Calculated properties

| formula | space group | system | functional | remark | result | experimental value |
|---|---|---|---|---|---|---|
| keatite (silica) | P4_32_12 | +1.5% uniaxial strain along [001], other dimensions held | PBEsol | - | energy relative to the unstrained cell 0.152 meV/atom; uniaxial stress, positive in tension 0.657 GPa | - |
| Pb2S3 | P21/c | at 1 GPa | HSE06 | - | calculated smallest direct gap 0.654 eV | - |
| Ta3Ru4Ti | I4/mmm | - | WC | - | density of states within about 0.2 eV of the Fermi level 0.889 states/eV per atom | - |
| Cu2Sb-type manganese aluminum germanide | P4/nmm | - | TM | - | density of states within about 0.2 eV of the Fermi level 0.393 states/eV per atom; spin polarisation near the Fermi level -25.43 %; largest spin moment on one atom 1.855 μB | ordered moment 1.7 μB (Cu2Sb type, for Mn, M(I) site) |
| Y2Ge3Si2 | C2/m | - | PET-OMat-S (machine-learned potential) | - | shear modulus (Hill average) 35.61 GPa; Young's modulus (Hill average) 91.38 GPa; Poisson's ratio (Hill average) 0.283; longitudinal speed of sound in a polycrystal 4.706 km/s; transverse speed of sound in a polycrystal 2.589 km/s; elastic Debye temperature 315.6 K | - |
| Fe3Ir | P4/mmm | +1.2% biaxial strain in the (001) plane | PBEsol+DMFT | - | largest lasting moment of a d shell in the paramagnet 2.285 μB; largest instantaneous moment of a d shell 2.608 μB | - |
| cadmium silicon phosphide chalcopyrite | - | -1.6% uniaxial strain along [110] | mTASK | - | hole mass (harmonic mean over directions) 0.365 m_e | unstrained CdSiP2 (chalcopyrite, I-42d): hole mass 0.7 m_e |
| AgAuCu3In | P3m1 | - | WC | doubtful: it includes the strain energy of another functional's geometry | energy of formation -0.02 eV/atom | - |
| Y2Pt3PdAl2 | P3m1 | -0.5% uniaxial strain along [0001] | MACE-MPA-0 (machine-learned potential) | - | volume 19.1 Å³/atom | - |
| Ag4Bi3Cd4Sb | I4mm | - | PET-OMAD-S (machine-learned potential) | - | elastic constant C11 79.42 GPa; elastic constant C12 45.91 GPa; elastic constant C13 54.56 GPa; elastic constant C33 93.66 GPa; elastic constant C44 -5.82 GPa | - |
| Nb2Sn3SSe9 | P3m1 | +4.5% biaxial strain in the (0001) plane, other dimensions held | rev-vdW-DF2 | - | density of states within about 0.4 eV of the Fermi level 0.398 states/eV per atom; energy relative to the unstrained cell 39.08 meV/atom; mean in-plane stress, positive in tension 5.269 GPa | - |
| gallium vanadate | P2/c | on the lattice of GaTaO4 | HSE06 | - | calculated band gap 2.72 eV | - |